Calculated properties

Task: estimate the DFT-HSE06 result for carbon replacing boron in cubic BAs (q = +1).
Answer: C–As distance to the 4 nearest As neighbors 2.04 angstrom and C–As bond-stretching force constant (4 nearest As neighbours) 7.0 eV/Å²

Q: What does DFT-HSE06 give for C on Ga's site in zinc-blende GaAs in F-43m (neutral, 1 unpaired electron) (remark: from a small supercell, whose images affect the defect strongly)?
A: The minimum carbon–arsenic separation r_min is 2.14 angstrom, the bond-stretching force constant k between C and its nearest As neighbor is 4.2 eV/Å², the 2nd to 4th shortest C–As interatomic distance is 2.14 angstrom and the radial force constant kr between C and each of the 2nd to 4th closest neighbouring As atoms is 2.8 eV/Å².

Task: estimate the DFT-r2SCAN result for carbon replacing aluminum in zinc-blende AlAs in F-43m (uncharged, spin magnetic moment 1 μB).
Answer: C–As distance to the 3 nearest As neighbors 2.17 angstrom, C–As bond-stretching force constant (3 nearest As neighbours) 2.3 eV/Å², 4th shortest C–As interatomic distance 2.17 angstrom and C–As stretching force constant for the 4th nearest As atom 2.3 eV/Å²